compound  symmetry  theory  result
Zn5SbTe3Br  P1  r2SCAN+rVV10  enthalpy of formation -0.4 eV per atom
Sr$_2$AuAs  Fm$\bar{3}$m  r2SCAN+rVV10  net spin moment 0.0 μ_B/atom
TlCuSe  P4/nmm  r2SCAN+rVV10  cell volume per atom 22 Å³ per atom
Ca$_7$Tl$_2$N$_2$Te  Cmmm  r2SCAN+rVV10  maximum plasma frequency over all directions 1.22 eV; plasma frequency anisotropy (ω$_p$,max − ω$_p$,min) 0.19 eV
CsMg$_2$BiTe  I4mm  r2SCAN+rVV10  ρ 4.87 g/cc; energy above the convex hull of competing phases -21 meV atom⁻¹; cohesive energy E$_c$ 2.76 eV per atom
LiBiOI$_2$  P4/nmm  r2SCAN meta-GGA  electron effective mass 0.31 m0
Sc3BN  I4mm  DFT (PBEsol)  logarithmic average phonon frequency ω$_{log}$ 23.4 meV; defect-free London length λ$_L$ 80 nm; clean-limit coherence length 37 nm; relative spread of the superconducting gap Δ$_k$ across the Fermi surface 121 %; electron–phonon coupling constant times mean square phonon energy 772 meV²
Pd$_3$Ag$_5$Cd$_8$  Pmm2  r2SCAN meta-GGA  ρ 10.14 g/cc; energy above the convex hull of competing phases 2 meV atom⁻¹; cohesive energy E$_c$ 2.41 eV per atom; D(E$_F$) 0.29 per eV per atom